rutile tungsten(IV) oxide was studied in DFT-PBE, where its density of states N(E) averaged over approximately EF ± 0.2 eV equals 0.263 states/eV per atom.
Within LDA (VWN), a sheet of 1T-TiSe2 (P-3m1) (2 layers) is found to have a density of states N(E) averaged over approximately EF ± 0.2 eV of 0.296 states/eV per atom.